With r²SCAN with a full core hole, we obtain for an O atom (neighbours Ga at 1.85 Å (which has 5 O), In at 2.14 Å (6 O), In at 2.24 Å (6 O)) in amorphous-phase InGaZnO4 (melt-quench model no. 2, without defects, 1 eV smearing, energy calibration from the experimental ZnO peak position) (remark: not checked against measurements; a learned potential made the glass) an O K-edge XAS peak cross-section (1st of 3 peaks) of 0.93 Mb, an O K-edge absorption cross section at the 2nd of 3 peaks of 0.69 Mb and an absolute height of the 3rd of 3 oxygen K-edge absorption peaks of 0.34 Mb.

With r²SCAN+rVV10, we obtain for the reaction ethanedithiol → C2H5S2* + H* (by S-H scission, opening one of the surface's Si-O bonds; ethanedithiol = 1,2-ethanedithiol) on methylated amorphous SiO2 as a model for SiOCH, with 2.8 Si–CH3 nm⁻² and 1.4 OH nm⁻² (simulation cell cross-section 1.45 nm²) (remark: one patch of a glass that a learned potential made; the slab may have a lower form) a d_H-O (new bond, product state) of 0.97 Å and a d_S-Si (new bond, product state) of 2.11 Å.